Q: What does r2SCAN meta-GGA give for CoCr3 (Pm-3n)?
A: The lattice constant a is 4.459 Å, the density is 8.049 g/cm³, the mean distance to the nearest neighbour is 2.295 Å and the mean distance from Co to its 12 nearest neighbours is 2.493 Å.

Task: estimate the r2SCAN meta-GGA result for the (101) Ag7Cu3 surface (P4/mmm) (8.5 Å thick).
Answer: density of states within about 0.2 eV of the Fermi level 0.302 states/eV per atom

Task: estimate the DFT (PBEsol) result for the (010) Ag2CrF8Ga surface (Cmmm) (7.6 Å thick).
Answer: ionization energy 6.2 eV

Task: estimate the DFT (PBEsol) result for Cu3Ga3Rh (P63/m).
Answer: density of states within about 0.4 eV of the Fermi level 0.361 states/eV per atom, shear modulus (Hill average) 34.50 GPa, Young's modulus (Hill average) 96.22 GPa, elastic constant C11 170.7 GPa, elastic constant C12 140.1 GPa and elastic constant C13 124.6 GPa

Task: estimate the rev-vdW-DF2 result for phosphorus on the nitrogen site (site 1 of 6) in N6Ta3Y (P21/m) (x_P = 8.33%).
Answer: calculated gap between filled and empty levels 0.000 eV

Task: estimate the HSE06+D3(BJ) result for HfZrTiS2Se4 (P-1) (remark: doubtful: it includes the strain energy of another functional's geometry).
Answer: formation energy -1.5 eV/atom

Task: estimate the r2SCAN meta-GGA result for Ti3Pd2PtIn3 (P-62m).
Answer: elastic constant C13 102.2 GPa, elastic constant C33 158.7 GPa, elastic constant C44 56.26 GPa, largest spin moment on one atom 0.613 μB, Poisson's ratio (Hill average) 0.329 and longitudinal speed of sound in a polycrystal 4.681 km/s

Task: estimate the PET-OMAD-S (machine-learned potential) result for Cu3S4Zn (P-43m).
Answer: shear modulus (Hill average) 15.76 GPa, Young's modulus (Hill average) 44.62 GPa, highest zone-centre vibration of the computed cell 316.1 cm⁻¹, energy of mixing from ZnS and CuS in the F-43m structure 40.24 meV/atom, Poisson's ratio (Hill average) 0.415 and longitudinal speed of sound in a polycrystal 4.871 km/s

Q: What does r2SCAN meta-GGA give for a neutral sulfur-on-lead antisite defect (site 3 of 4) in Pb4S7Sn3 (Imm2) (28-atom cell, chemical potentials of the pure elements)?
A: The formation energy is 2.9 eV.

Q: What does v2-sregTM give for PtRu4 (P63/mmc)?
A: The density of states within about 0.4 eV of the Fermi level is 0.952 states/eV per atom.

Task: estimate the HSE06 hybrid DFT result for a neutral Sc interstitial in Sc4SbTe3 (Cmmm) (32-atom cell, from the pure elements) (remark: doubtful: it includes the strain energy of another functional's geometry).
Answer: formation energy 2.9 eV

Q: What does DFT-LDA give for mercury on the silver site in Ag3AsO4 (P-43n) (substitution level 1/12)?
A: The density of states within about 0.4 eV of the Fermi level is 0.069 states/eV per atom.

Task: estimate the AM05 result for Hg substituting for Ga (site 1 of 2) in Cs3GaP2 (P21/c) (1 in 8) (remark: doubtful: it includes the strain energy of another functional's geometry).
Answer: substitution energy 1.2 eV

Q: What does r2SCAN+rVV10 give for the (100) surface of RuNi4Al5 (C2/m) (5.9 Å film) (remark: doubtful: it includes the strain energy of another functional's geometry)?
A: The surface energy is 2.4 J/m2.

Task: estimate the HSE06 hybrid DFT result for tellurium on the sulfur site in Li2PbS2Se2Sn (C2) (substitution level 1/8).
Answer: calculated widest gap near the Fermi level 2.339 eV and calculated gap between filled and empty levels 2.339 eV

Task: estimate the HSE06@PBE result for PbFCl-type BaFI.
Answer: calculated smallest direct gap 4.827 eV

Task: estimate the optB88-vdW result for the (101) B4Y surface (P4/mbm) (3.5 Å thick) (remark: doubtful: it includes the strain energy of another functional's geometry).
Answer: surface energy 2.6 J/m2

Q: What does r2SCAN meta-GGA give for a neutral palladium-site vacancy (site 1 of 4) in CaMg2Pd9 (P4/mmm) (24-atom cell, chemical potentials of the pure elements)?
A: The formation energy is 1.0 eV.

Q: What does r2SCAN+rVV10 give for a neutral cobalt-site vacancy in Co2TaTi (P4/mmm) (simulation box of 32 atoms)?
A: The density of states within about 0.4 eV of the Fermi level is 0.735 states/eV per atom.

Task: estimate the r2SCAN meta-GGA result for a neutral gallium-on-aluminum antisite defect (site 1 of 7) in Al7GaN4P4 (Cm) (simulation box of 48 atoms).
Answer: calculated gap between filled and empty levels 0.000 eV

Q: What does HSE06 hybrid DFT give for the (11-20) surface of KScSe2 (R-3m) (5.9 Å film)?
A: The calculated band gap is 2.2 eV.

Task: estimate the r2SCAN meta-GGA result for the (010) NbPdSi surface (Pnma) (7.5 Å thick).
Answer: surface energy 2.4 J/m2

Q: What does r2SCAN meta-GGA give for the (100) MoV5 surface (Cmmm) (4.2 Å thick)?
A: The surface energy is 2.8 J/m2.

Q: What does MACE-MPA-0 (machine-learned potential) give for Pd8Pt2Sn (C2/m)?
A: The lowest optical phonon at the zone centre (negative if imaginary) is 78.75 cm⁻¹.